Relaxed structures from a DFT study of a Ge dangling bond (backed by two Si and one Ge) near the interface of SiO2 on relaxed Si0.5Ge0.5(001)

They can include metastable forms and reference structures, such as a clean host or a free molecule. Learned potentials proposed many of the starting structures, and made any amorphous part.

A reaction's end (Ge47H4O72Si89), relaxed in r2SCAN:
212
Lattice="11.1006 0 0 0 11.1006 0 0.0499 0.6202 30.3851" pbc="T T T"
O 10.42 5.564 0.112
O 10.952 0.37 0.326
O 5.37 9.191 0.41
O 3.53 10.965 0.449
Ge 6.639 1.165 0.527
Ge 1.677 7.329 0.479
Si 4.695 4.787 0.703
Si 6.616 6.306 0.734
Si 0.964 1.48 0.794
Si 9.928 10.283 0.813
Si 9.52 4.462 0.898
Si 5.853 8.307 1.71
Si 2.708 0.331 1.825
Ge 5.627 2.937 1.92
Si 2.85 5.748 1.876
Ge 0.105 8.574 1.93
Si 8.232 0.17 2.05
Ge 10.978 3.05 2.096
Si 8.194 5.656 2.321
Ge 4.234 7.189 3.228
Ge 4.127 1.593 3.293
Si 1.458 4.388 3.306
Si 6.98 9.745 3.301
Si 1.534 9.903 3.301
Ge 9.731 7.18 3.352
Ge 9.602 1.584 3.453
Si 6.938 4.174 3.55
Ge 5.534 11.182 4.646
Ge 0.039 0.133 4.694
Si 2.788 2.998 4.708
Ge 0.035 5.721 4.719
Ge 5.511 5.684 4.736
Si 2.861 8.538 4.698
Si 8.372 8.529 4.767
Si 8.331 2.928 4.924
Ge 6.938 1.463 6.149
Ge 1.436 1.567 6.096
Si 4.118 4.338 6.141
Ge 1.466 7.129 6.092
Ge 6.995 7.081 6.108
Si 4.164 9.881 6.121
Si 9.732 9.89 6.13
Si 9.74 4.353 6.161
Ge 0.047 2.972 7.522
Ge 5.553 2.952 7.502
Si 2.769 5.698 7.514
Si 8.349 5.692 7.523
Ge 0.044 8.527 7.509
Ge 5.586 8.522 7.496
Si 2.793 11.243 7.495
Si 8.353 11.214 7.524
Ge 4.143 1.549 8.904
Ge 9.717 1.544 8.895
Si 1.439 4.334 8.916
Si 6.991 4.308 8.893
Ge 4.156 7.102 8.88
Ge 9.707 7.112 8.901
Si 1.447 9.885 8.909
Si 6.99 9.875 8.9
Si 2.811 2.978 10.289
Si 8.365 2.956 10.277
Ge 5.559 5.671 10.268
Ge 11.105 5.671 10.288
Si 2.806 8.506 10.286
Si 8.331 8.528 10.275
Ge 0.035 11.241 10.308
Ge 5.585 11.246 10.291
Ge 6.965 7.106 11.645
Ge 1.467 1.582 11.693
Ge 7.009 1.574 11.694
Si 4.164 4.322 11.691
Si 9.705 4.304 11.684
Ge 1.442 7.065 11.669
Si 4.176 9.871 11.662
Si 9.685 9.875 11.66
Si 8.324 5.696 13.007
Ge 11.07 8.466 12.997
Si 2.854 11.251 13.04
Ge 0.06 3.001 13.102
Ge 5.63 3.033 13.094
Si 2.77 5.626 13.089
Ge 5.539 8.485 13.07
Si 8.365 11.251 13.077
Si 1.387 9.874 14.269
Ge 9.724 6.977 14.427
Si 7.032 9.806 14.409
Ge 4.258 1.57 14.454
Ge 9.719 1.601 14.474
Si 6.974 4.481 14.509
Ge 4.074 7.072 14.466
Si 1.443 4.318 14.588
Si 2.578 8.466 15.719
Si 8.622 3.323 15.788
Si 8.377 8.427 15.769
Ge 5.625 11.1 15.809
Ge 0.067 11.205 15.771
Si 2.804 2.844 15.917
Ge 11.066 5.626 16.028
Ge 5.514 5.827 15.967
H 7.421 2.219 16.114
Si 10.182 9.378 16.937
Ge 3.658 10.188 16.902
Si 1.969 0.835 17.001
Si 0.787 7.691 17.078
Si 4.203 4.252 17.249
Si 6.955 1.318 17.291
Si 6.968 7.271 17.283
Ge 10.128 3.836 17.613
O 8.343 0.88 18.04
O 7.65 6.131 18.203
O 6.395 8.414 18.333
O 3.269 5.054 18.385
H 3.905 9.812 18.355
Si 5.448 2.641 18.463
O 9.803 9.82 18.49
O 1.79 0.73 18.662
O 1.04 7.658 18.728
O 4.28 1.563 18.863
Si 8.847 5.393 19.022
Si 8.918 10.969 19.192
Si 2.834 1.551 19.59
O 2.171 3.003 19.648
Si 2.348 4.58 19.64
O 0.882 5.221 19.589
O 9.818 6.605 19.577
O 6.173 3.111 19.826
Si 0.307 6.714 19.826
Si 6.56 9.062 19.809
O 7.58 10.315 19.832
O 9.84 0.657 20.279
O 5.114 9.592 20.346
O 8.124 4.77 20.365
Si 6.694 4.224 20.869
O 5.564 5.384 20.915
O 7.09 7.962 20.889
O 3.114 1.024 21.075
O 2.991 4.967 21.062
O 3.876 7.402 21.104
O 0.632 7.202 21.33
Si 4.191 5.889 21.582
Si 4.315 8.884 21.576
Si 10.385 11.388 21.773
O 3.023 9.716 22.044
O 9.833 9.89 21.999
O 0.883 11.345 22.053
O 6.826 3.477 22.285
Si 2.485 11.234 22.254
Si 6.836 7.928 22.491
O 9.746 1.298 22.845
O 5.415 8.684 22.774
Si 0.521 6.94 22.917
O 6.829 6.415 23.039
O 4.195 5.787 23.198
O 10.978 5.503 23.272
O 7.997 8.64 23.315
Si 9.514 9.12 23.373
O 1.961 7.069 23.622
O 10.636 8.009 23.599
O 3.028 0.635 23.692
Si 6.504 3.043 23.803
O 5.098 2.265 23.917
O 9.687 3.51 24.145
Si 9.224 1.989 24.205
O 7.612 1.966 24.276
Si 3.19 6.33 24.351
Si 10.063 5.01 24.511
Si 7.131 5.907 24.553
O 9.543 10.085 24.632
Si 3.991 1.42 24.736
O 6.546 4.4 24.706
O 8.733 5.899 24.723
O 2.713 5.071 25.228
O 3.92 7.404 25.307
O 3.072 2.489 25.514
O 9.804 1.32 25.563
O 6.491 6.963 25.608
O 4.674 11.54 25.844
O 10.877 5.064 25.898
Si 10.133 10.869 25.873
O 0.635 10.656 26.008
Si 3.133 3.91 26.258
Si 5.162 7.577 26.33
O 5.243 9.138 26.762
O 4.579 4.192 26.921
Si 4.484 10.533 27.114
O 9.452 10.285 27.224
O 2.892 10.289 27.299
Si 1.423 10.916 27.405
O 2.128 3.878 27.497
Si 10.601 5.031 27.482
O 1.363 1.394 27.684
O 4.937 6.698 27.672
O 9.096 5.545 27.811
O 10.792 3.519 28.074
Si 5.136 5.143 28.099
O 6.687 4.71 28.249
O 0.559 6.053 28.176
Si 1.169 2.867 28.285
O 5 11.146 28.541
Si 10.139 9.712 28.574
O 0.604 10.173 28.588
O 10.19 8.112 28.719
Si 7.963 5.393 28.952
Si 0.15 7.058 29.382
O 4.394 4.96 29.527
O 7.438 6.794 29.628
H 7.411 2.298 29.674
O 1.586 2.838 29.839
O 9.315 10.322 29.817
O 8.572 4.44 30.133
Si 5.045 11.266 30.18
H 2.76 8.95 30.352

A reaction's end (Ge47H4O72Si89), relaxed in r2SCAN:
212
Lattice="11.1006 0 0 0 11.1006 0 0.0499 0.6202 30.3851" pbc="T T T"
O 10.431 5.553 0.121
O 10.956 0.369 0.324
O 5.372 9.19 0.408
O 3.533 10.965 0.448
Ge 6.642 1.163 0.524
Ge 1.682 7.327 0.478
Si 4.696 4.785 0.701
Si 6.617 6.304 0.734
Si 0.966 1.479 0.795
Si 9.931 10.281 0.809
Si 9.521 4.456 0.9
Si 5.854 8.306 1.706
Si 2.711 0.329 1.823
Ge 5.629 2.935 1.916
Si 2.852 5.745 1.874
Ge 0.108 8.572 1.926
Si 8.234 0.167 2.046
Ge 10.978 3.044 2.099
Si 8.195 5.653 2.321
Ge 4.234 7.187 3.225
Ge 4.128 1.593 3.29
Si 1.459 4.386 3.303
Ge 9.733 7.18 3.347
Si 6.982 9.744 3.298
Si 1.535 9.901 3.299
Ge 9.602 1.576 3.451
Si 6.937 4.171 3.548
Ge 5.534 11.182 4.64
Ge 0.039 0.128 4.693
Si 2.789 2.996 4.706
Ge 0.036 5.72 4.714
Ge 5.51 5.681 4.734
Si 2.861 8.535 4.694
Si 8.372 8.526 4.764
Si 8.33 2.92 4.918
Ge 6.937 1.459 6.149
Ge 1.436 1.565 6.091
Si 4.115 4.338 6.141
Si 9.739 4.346 6.149
Ge 1.466 7.128 6.089
Ge 6.994 7.079 6.103
Si 4.165 9.881 6.113
Si 9.731 9.887 6.129
Ge 0.045 2.971 7.513
Ge 5.554 2.953 7.499
Si 2.767 5.698 7.514
Si 8.346 5.68 7.509
Ge 0.043 8.522 7.507
Ge 5.584 8.522 7.489
Si 2.795 11.241 7.486
Si 8.349 11.208 7.523
Ge 4.144 1.546 8.897
Ge 9.713 1.546 8.884
Si 1.43 4.333 8.911
Si 6.987 4.312 8.892
Ge 4.156 7.106 8.877
Ge 9.704 7.092 8.885
Si 1.452 9.884 8.901
Si 6.986 9.867 8.902
Si 2.814 2.984 10.274
Si 8.363 2.955 10.27
Ge 5.561 5.683 10.269
Ge 11.098 5.667 10.292
Si 2.806 8.508 10.284
Si 8.32 8.488 10.258
Ge 0.035 11.243 10.29
Ge 5.581 11.244 10.29
Si 9.701 9.827 11.604
Ge 1.476 1.582 11.674
Ge 7.004 1.584 11.689
Si 4.158 4.334 11.677
Si 9.68 4.308 11.69
Ge 1.442 7.063 11.665
Ge 6.965 7.097 11.678
Si 4.174 9.872 11.665
Ge 11.069 8.456 12.996
Si 8.34 11.162 12.992
Si 2.851 11.258 13.038
Ge 0.094 3.048 13.078
Ge 5.61 3.049 13.082
Si 2.769 5.635 13.089
Si 8.312 5.676 13.056
Ge 5.536 8.5 13.091
Ge 9.938 1.341 14.242
Si 1.405 9.855 14.263
Ge 4.249 1.589 14.434
Ge 9.72 6.988 14.441
Si 7.021 9.834 14.436
Si 6.899 4.494 14.544
Ge 4.053 7.095 14.475
Si 1.441 4.352 14.613
H 8.861 2.32 15.046
Si 2.616 8.515 15.749
Si 8.373 8.443 15.777
Ge 0.119 11.153 15.817
Ge 5.719 11.268 15.815
Si 2.814 2.873 15.908
Ge 11.071 5.679 16.049
Ge 5.475 5.866 15.989
Si 8.229 3.341 16.113
Ge 3.76 10.254 16.872
Si 2.025 0.856 16.99
Si 10.174 9.362 16.974
Si 0.82 7.713 17.099
Si 7.112 1.588 17.192
Si 4.206 4.261 17.274
Si 6.958 7.297 17.294
Ge 10.096 3.887 17.547
O 8.35 0.901 18.056
O 7.637 6.161 18.219
O 6.391 8.447 18.334
H 3.959 9.866 18.331
O 3.256 5.06 18.396
Si 5.465 2.626 18.454
O 9.787 9.83 18.508
O 1.808 0.731 18.643
O 1.051 7.648 18.749
O 4.289 1.547 18.835
Si 8.837 5.395 19.013
Si 8.9 10.996 19.199
Si 2.854 1.541 19.582
O 0.879 5.203 19.603
O 9.819 6.591 19.58
O 2.19 2.992 19.654
Si 2.349 4.571 19.654
Si 0.308 6.698 19.835
Si 6.552 9.086 19.816
O 6.115 3.099 19.86
O 7.577 10.331 19.86
O 9.839 0.663 20.292
O 8.11 4.745 20.338
O 5.1 9.601 20.353
Si 6.681 4.217 20.869
O 5.569 5.395 20.926
O 7.077 7.971 20.886
O 3.133 1.005 21.063
O 2.994 4.961 21.074
O 3.867 7.403 21.101
O 0.629 7.188 21.339
Si 4.19 5.893 21.586
Si 4.303 8.884 21.579
Si 10.388 11.39 21.778
O 9.869 9.879 22.002
O 3.009 9.71 22.051
O 0.888 11.375 22.054
Si 2.488 11.236 22.25
O 6.838 3.489 22.294
Si 6.83 7.94 22.489
O 5.403 8.682 22.777
O 9.73 1.278 22.861
Si 0.515 6.924 22.924
O 6.842 6.428 23.041
O 4.196 5.8 23.202
O 10.985 5.48 23.276
O 7.986 8.673 23.303
Si 9.515 9.114 23.368
O 1.951 7.067 23.637
O 10.609 7.975 23.6
O 3.034 0.639 23.686
Si 6.503 3.052 23.807
O 5.095 2.276 23.918
Si 9.216 1.979 24.217
O 9.697 3.494 24.161
O 7.605 1.975 24.291
Si 3.189 6.333 24.356
Si 10.066 4.998 24.515
Si 7.134 5.912 24.553
O 9.56 10.067 24.636
Si 3.993 1.422 24.734
O 6.536 4.41 24.709
O 8.735 5.886 24.726
O 2.72 5.068 25.23
O 3.919 7.406 25.314
O 3.07 2.483 25.52
O 9.789 1.305 25.576
O 6.496 6.971 25.609
O 4.677 11.539 25.84
O 10.882 5.063 25.903
Si 10.135 10.858 25.877
O 0.638 10.66 26.014
Si 3.135 3.906 26.26
Si 5.165 7.578 26.331
O 5.245 9.138 26.767
O 4.581 4.185 26.925
Si 4.487 10.535 27.111
O 9.454 10.266 27.226
O 2.896 10.293 27.303
Si 1.426 10.914 27.411
O 2.129 3.877 27.498
Si 10.604 5.03 27.485
O 1.363 1.39 27.7
O 4.942 6.695 27.671
O 9.1 5.545 27.815
O 10.794 3.518 28.08
Si 5.139 5.141 28.098
O 0.563 6.051 28.18
Si 1.172 2.868 28.29
O 6.689 4.706 28.252
O 5.004 11.15 28.539
Si 10.142 9.703 28.577
O 0.607 10.163 28.59
O 10.189 8.104 28.735
Si 7.965 5.391 28.953
Si 0.153 7.051 29.389
O 4.395 4.959 29.527
O 7.441 6.792 29.63
H 7.415 2.297 29.673
O 1.588 2.845 29.845
O 9.317 10.322 29.816
O 8.573 4.438 30.135
Si 5.048 11.266 30.177
H 2.764 8.948 30.35

A reaction's end (Ge47H4O72Si89), relaxed in r2SCAN:
212
Lattice="11.1006 0 0 0 11.1006 0 0.0499 0.6202 30.3851" pbc="T T T"
O 10.442 5.545 0.128
O 10.958 0.367 0.327
O 5.373 9.188 0.407
O 3.534 10.963 0.449
Ge 6.643 1.161 0.523
Ge 1.687 7.329 0.483
Si 4.698 4.783 0.703
Si 6.618 6.303 0.736
Si 0.968 1.478 0.799
Si 9.933 10.281 0.816
Si 9.524 4.453 0.905
Si 5.855 8.305 1.707
Si 2.713 0.327 1.825
Ge 5.633 2.933 1.917
Si 2.855 5.744 1.876
Ge 0.111 8.572 1.929
Si 8.235 0.168 2.049
Ge 10.978 3.041 2.104
Si 8.197 5.653 2.322
Ge 4.236 7.186 3.227
Ge 4.131 1.592 3.29
Si 1.462 4.385 3.303
Ge 9.735 7.179 3.348
Si 6.982 9.744 3.298
Si 1.537 9.9 3.302
Ge 9.601 1.576 3.458
Si 6.939 4.17 3.549
Ge 5.536 11.181 4.641
Ge 0.04 0.128 4.695
Si 2.791 2.995 4.705
Ge 0.04 5.719 4.712
Ge 5.513 5.68 4.734
Si 2.863 8.534 4.697
Si 8.374 8.527 4.763
Si 8.33 2.922 4.924
Ge 1.438 1.565 6.09
Si 4.118 4.335 6.138
Si 9.745 4.349 6.15
Ge 1.466 7.127 6.09
Ge 6.998 7.079 6.101
Si 4.167 9.88 6.114
Si 9.73 9.887 6.13
Ge 6.936 1.458 6.152
Ge 5.55 2.95 7.502
Ge 0.046 2.968 7.512
Si 2.77 5.695 7.51
Si 8.357 5.689 7.508
Ge 0.042 8.522 7.507
Ge 5.591 8.523 7.487
Si 2.795 11.24 7.486
Si 8.35 11.208 7.527
Ge 4.139 1.542 8.901
Ge 9.717 1.544 8.887
Si 1.433 4.33 8.906
Si 7.003 4.307 8.876
Ge 4.161 7.104 8.868
Ge 9.701 7.108 8.897
Si 1.451 9.883 8.898
Si 6.988 9.867 8.907
Ge 5.586 5.684 10.24
Si 2.798 2.972 10.278
Si 8.364 2.953 10.27
Ge 11.101 5.667 10.28
Si 2.812 8.508 10.274
Si 8.326 8.512 10.284
Ge 0.032 11.232 10.293
Ge 5.585 11.244 10.292
Si 4.198 4.315 11.627
Ge 1.443 7.064 11.646
Si 9.689 9.865 11.649
Ge 1.455 1.57 11.689
Ge 7.018 1.568 11.69
Si 9.691 4.314 11.678
Ge 6.962 7.097 11.675
Si 4.173 9.869 11.661
Si 2.84 5.644 13.011
Si 8.302 5.658 13.042
Ge 11.091 8.472 12.989
Si 2.848 11.248 13.04
Ge 5.626 3.04 13.062
Ge 11.088 2.956 13.09
Ge 5.533 8.499 13.088
Si 8.374 11.235 13.069
Si 1.383 9.879 14.285
Ge 4.287 1.555 14.418
Si 1.623 4.14 14.384
Ge 9.683 7.029 14.399
Si 7.013 9.845 14.422
Ge 9.66 1.593 14.513
Si 6.952 4.426 14.538
Ge 4.069 7.074 14.479
H 1.029 5.231 15.36
Si 2.594 8.495 15.74
Si 8.367 8.474 15.778
Ge 0.067 11.233 15.769
Ge 5.717 11.235 15.837
Si 2.867 2.819 15.911
Si 8.373 3.109 15.89
Ge 5.523 5.833 15.963
Ge 10.759 5.86 16.274
Ge 3.739 10.228 16.873
Si 1.997 0.822 16.981
Si 10.164 9.447 16.967
Si 7.134 1.594 17.156
Si 0.797 7.813 17.16
Si 4.226 4.27 17.253
Si 6.965 7.295 17.289
Ge 10.05 3.865 17.54
O 8.336 0.936 18.095
O 7.635 6.169 18.235
O 6.391 8.45 18.323
H 3.932 9.848 18.333
Si 5.482 2.637 18.424
O 3.264 5.087 18.353
O 9.765 9.862 18.512
O 1.814 0.735 18.639
O 4.306 1.552 18.81
O 1.034 7.732 18.804
Si 8.833 5.404 19.028
Si 8.881 11.017 19.22
Si 2.87 1.558 19.557
O 2.205 3.012 19.599
Si 2.362 4.593 19.614
O 0.901 5.246 19.565
O 9.823 6.594 19.594
O 6.129 3.11 19.834
Si 6.545 9.085 19.808
Si 0.311 6.723 19.852
O 7.564 10.333 19.873
O 9.821 0.676 20.317
O 5.09 9.599 20.336
O 8.115 4.749 20.352
Si 6.678 4.217 20.863
O 5.571 5.399 20.924
O 7.063 7.966 20.877
O 3.14 1.038 21.048
O 3.002 4.962 21.041
O 3.858 7.406 21.102
O 0.629 7.181 21.363
Si 4.187 5.894 21.576
Si 4.296 8.892 21.568
Si 10.393 11.397 21.791
O 3.005 9.731 22.028
O 9.902 9.877 22.015
O 0.895 11.406 22.041
Si 2.494 11.26 22.23
O 6.824 3.483 22.287
Si 6.822 7.948 22.482
O 5.396 8.694 22.767
O 9.733 1.27 22.887
Si 0.51 6.917 22.946
O 6.833 6.441 23.046
O 4.181 5.791 23.192
O 10.987 5.468 23.286
O 7.982 8.688 23.282
Si 9.516 9.112 23.373
O 10.592 7.959 23.619
O 3.038 0.647 23.674
O 1.944 7.068 23.659
Si 6.496 3.056 23.804
O 5.088 2.284 23.923
Si 9.207 1.975 24.234
O 9.696 3.486 24.183
O 7.596 1.979 24.291
Si 3.189 6.327 24.358
Si 10.065 4.992 24.525
Si 7.133 5.918 24.553
O 9.549 10.059 24.646
Si 3.99 1.421 24.733
O 6.531 4.417 24.702
O 8.733 5.883 24.724
O 2.728 5.062 25.235
O 3.93 7.399 25.307
O 3.065 2.475 25.527
O 9.764 1.296 25.598
O 6.504 6.974 25.617
O 4.673 11.532 25.836
O 10.882 5.069 25.91
Si 10.121 10.849 25.889
O 0.627 10.66 26.02
Si 3.137 3.899 26.265
Si 5.168 7.575 26.333
O 5.239 9.134 26.772
O 4.584 4.173 26.93
Si 4.481 10.533 27.111
O 9.446 10.251 27.235
O 2.889 10.294 27.302
Si 1.419 10.914 27.414
O 2.129 3.874 27.503
Si 10.607 5.032 27.492
O 1.356 1.389 27.707
O 4.94 6.687 27.67
O 9.102 5.548 27.819
O 10.794 3.52 28.086
Si 5.141 5.134 28.1
O 0.567 6.052 28.185
Si 1.171 2.867 28.296
O 6.692 4.705 28.253
O 4.999 11.149 28.538
Si 10.139 9.696 28.587
O 0.604 10.159 28.593
O 10.188 8.099 28.75
Si 7.966 5.391 28.956
Si 0.159 7.048 29.397
O 4.398 4.955 29.529
O 7.441 6.791 29.632
H 7.416 2.297 29.673
O 1.589 2.846 29.85
O 9.316 10.32 29.824
O 8.575 4.438 30.137
Si 5.047 11.264 30.177
H 2.768 8.949 30.352

A reaction's end (Ge47H4O72Si89), relaxed in HSE06:
212
Lattice="11.1006 0 0 0 11.1006 0 0.0499 0.6202 30.3851" pbc="T T T"
O 10.421 5.567 0.139
O 10.949 0.365 0.352
O 5.373 9.188 0.424
Ge 6.646 1.16 0.532
Ge 1.68 7.322 0.5
O 3.542 10.963 0.462
Si 4.701 4.795 0.729
Si 0.962 1.477 0.794
Si 6.618 6.306 0.764
Si 9.93 10.275 0.827
Si 9.52 4.464 0.917
Si 5.854 8.309 1.724
Si 2.711 0.334 1.826
Ge 5.635 2.933 1.927
Si 2.854 5.747 1.898
Ge 0.11 8.57 1.946
Si 8.233 0.165 2.06
Ge 10.985 3.049 2.107
Si 8.197 5.655 2.342
Ge 4.235 7.195 3.24
Ge 4.127 1.598 3.3
Si 1.462 4.387 3.32
Si 6.982 9.744 3.312
Si 1.538 9.909 3.308
Ge 9.733 7.184 3.367
Ge 9.602 1.583 3.46
Si 6.939 4.169 3.561
Ge 5.533 11.183 4.648
Ge 0.041 0.134 4.699
Si 2.791 3 4.719
Ge 0.037 5.721 4.728
Ge 5.513 5.685 4.74
Si 2.863 8.546 4.705
Si 8.372 8.532 4.778
Si 8.334 2.928 4.932
Ge 1.437 1.568 6.102
Si 4.118 4.343 6.146
Ge 1.468 7.133 6.097
Ge 6.997 7.08 6.114
Si 4.164 9.886 6.128
Si 9.732 9.895 6.135
Ge 6.938 1.462 6.154
Si 9.74 4.354 6.168
Ge 0.048 2.975 7.526
Ge 5.555 2.956 7.503
Si 2.771 5.701 7.517
Si 8.35 5.692 7.528
Ge 0.045 8.531 7.512
Ge 5.587 8.525 7.498
Si 2.793 11.245 7.5
Si 8.354 11.216 7.528
Ge 9.717 1.548 8.897
Ge 4.143 1.554 8.905
Si 1.441 4.338 8.917
Si 6.992 4.311 8.894
Ge 4.155 7.107 8.883
Ge 9.706 7.116 8.903
Si 1.449 9.888 8.912
Si 6.991 9.877 8.902
Si 2.812 2.984 10.289
Si 8.365 2.961 10.277
Ge 5.56 5.675 10.267
Ge 11.107 5.675 10.287
Si 2.806 8.511 10.287
Si 8.33 8.532 10.277
Ge 0.036 11.244 10.309
Ge 5.586 11.249 10.289
Ge 6.964 7.111 11.647
Ge 1.47 1.586 11.692
Ge 7.01 1.577 11.69
Si 4.163 4.328 11.689
Si 9.704 4.309 11.681
Ge 1.443 7.069 11.669
Si 4.175 9.875 11.659
Si 9.684 9.878 11.658
Si 8.325 5.697 13.004
Ge 11.069 8.47 12.996
Si 2.856 11.253 13.037
Ge 0.061 3.009 13.095
Ge 5.628 3.036 13.086
Si 2.771 5.63 13.086
Ge 5.535 8.491 13.07
Si 8.366 11.254 13.071
Si 1.389 9.879 14.265
Ge 4.259 1.573 14.45
Ge 9.721 6.981 14.425
Si 7.034 9.814 14.402
Ge 9.719 1.608 14.463
Si 6.975 4.481 14.5
Ge 4.069 7.079 14.466
Si 1.44 4.327 14.581
Si 2.567 8.471 15.716
Si 8.617 3.322 15.781
Si 8.376 8.436 15.761
Ge 5.627 11.108 15.804
Ge 0.07 11.215 15.757
Si 2.802 2.851 15.901
Ge 11.056 5.626 16.022
Ge 5.52 5.83 15.955
H 7.431 2.19 16.072
Si 10.181 9.391 16.924
Ge 3.655 10.196 16.888
Si 1.973 0.847 16.985
Si 0.773 7.694 17.072
Si 4.204 4.254 17.229
Si 6.961 1.338 17.282
Si 6.976 7.269 17.272
Ge 10.14 3.819 17.61
O 8.331 0.9 18.055
O 7.677 6.128 18.171
O 6.398 8.399 18.328
H 3.902 9.819 18.343
Si 5.44 2.648 18.444
O 3.277 5.059 18.363
O 9.802 9.846 18.469
O 1.793 0.75 18.645
O 1.016 7.653 18.721
O 4.282 1.557 18.831
Si 8.849 5.379 19.01
Si 8.914 10.977 19.19
O 0.886 5.21 19.548
Si 2.844 1.556 19.572
O 2.201 3.013 19.639
Si 2.358 4.59 19.616
O 9.816 6.579 19.588
O 6.141 3.116 19.816
Si 0.303 6.694 19.816
Si 6.557 9.059 19.796
O 7.583 10.304 19.818
O 9.829 0.653 20.29
O 8.103 4.756 20.338
O 5.112 9.597 20.322
Si 6.679 4.217 20.858
O 5.558 5.379 20.929
O 7.076 7.967 20.885
O 2.984 4.999 21.035
O 3.124 1.034 21.056
O 3.891 7.418 21.107
O 0.641 7.156 21.325
Si 4.185 5.901 21.578
Si 4.318 8.905 21.563
Si 10.394 11.395 21.778
O 3.025 9.736 22.024
O 9.879 9.889 22.01
O 0.893 11.384 22.041
Si 2.492 11.254 22.239
O 6.827 3.466 22.27
Si 6.826 7.957 22.485
O 5.415 8.727 22.761
O 9.74 1.285 22.859
Si 0.511 6.905 22.911
O 6.811 6.451 23.044
O 4.168 5.791 23.189
O 10.975 5.469 23.272
O 7.991 8.679 23.287
Si 9.52 9.108 23.364
O 1.935 7.054 23.643
O 10.6 7.958 23.569
O 3.034 0.645 23.68
Si 6.503 3.043 23.787
O 5.114 2.24 23.905
Si 9.231 1.975 24.222
O 9.748 3.475 24.2
O 7.623 1.996 24.28
Si 3.179 6.327 24.356
Si 10.064 4.997 24.519
Si 7.113 5.908 24.541
O 9.566 10.03 24.649
Si 4.003 1.413 24.731
O 6.508 4.409 24.675
O 8.712 5.855 24.697
O 2.732 5.066 25.24
O 3.921 7.4 25.301
O 3.102 2.491 25.514
O 9.776 1.273 25.574
O 6.489 6.959 25.61
O 4.67 11.527 25.843
O 10.86 5.117 25.911
Si 10.128 10.832 25.886
O 0.63 10.639 26.02
Si 3.145 3.904 26.269
Si 5.158 7.572 26.327
O 5.232 9.131 26.762
O 4.576 4.185 26.958
Si 4.481 10.528 27.117
O 9.45 10.255 27.238
O 2.89 10.298 27.308
Si 1.418 10.911 27.411
O 2.121 3.863 27.489
Si 10.592 5.042 27.492
O 1.344 1.388 27.678
O 4.935 6.695 27.667
O 9.091 5.551 27.837
O 10.783 3.519 28.049
Si 5.136 5.151 28.12
O 0.555 6.041 28.203
Si 1.154 2.861 28.274
O 6.684 4.717 28.275
O 5.001 11.133 28.546
Si 10.144 9.701 28.589
O 0.605 10.169 28.596
O 10.2 8.106 28.742
Si 7.96 5.397 28.978
Si 0.151 7.049 29.405
O 4.398 4.99 29.551
H 7.421 2.298 29.682
O 7.434 6.792 29.659
O 1.558 2.83 29.828
O 9.325 10.317 29.83
O 8.572 4.444 30.154
Si 5.05 11.258 30.186
H 2.764 8.938 30.363
